First-principles data

formula & space group & system & functional & density of states N(E) averaged over approximately E$_F$ ± 0.2 eV [states/eV per atom] \\
\hline
SnTiS$_2$Se$_2$ & - & two-dimensional crystal & r²SCAN & 0.178 \\
Ga$_3$AlN$_3$P & P3m1 & strained +6.75% in shear between [0001] and [1$\bar{1}$00] & PBE & 0.057 \\